When monoclinic SnTe4Zr in P2/m is calculated with PBE+D3(BJ), the mean atomic volume is 30.3 Å³ per atom.